1. h-BN in P6₃/mmc, No. 194, defect pair of O replacing N and Si replacing B, at the experimental lattice parameters, charge state 0: r2SCAN q_Bader(B) averaged over 2 atoms 1.9 Å from the defect center 2.25 e, q_Bader(N) averaged over 2 atoms 2.1 Å from the defect center -2.25 e, q_Bader(N) averaged over 2 atoms 2.6 Å from the defect center -2.21 e, q_Bader(B) averaged over 2 atoms 2.7 Å from the defect center 2.22 e, q_Bader(N) averaged over 2 atoms 3.1 Å from the defect center -2.22 e, q_Bader(B) averaged over 2 atoms 3.3 Å from the defect center 2.22 e